tetragonal La2IrCu3Ga4 (P-4m2) by r2SCAN -> elastic tensor component C11 160 GPa, elastic tensor component C12 52.7 GPa, elastic tensor component C13 88.3 GPa, elastic tensor component C33 129 GPa, elastic tensor component C44 46.9 GPa, elastic tensor component C66 22.8 GPa
monoclinic FePaAsO5 (C2/c) by r2SCAN+U -> CBM effective mass 36.00 mₑ